Simulation summary

| Compound | Space group | System | Functional | Result |
|---|---|---|---|---|
| tetragonal intermetallic NbMo$_{8}$ | I4/mmm | (110) surface plane, film thickness 20.0 Å | r²SCAN+D3(BJ) | E$_{surf}$ 3.6 J/m^2 |
| hexagonal CaZnGe (calcium zinc germanide) | P6$_{3}$/mmc | neutral germanium vacancy (VGe), supercell of 24 atoms | r2SCAN meta-GGA | average displacement of first-nearest-neighbor atoms away from the defect site -0.055 Å; maximum change in position of a host atom 0.055 Å |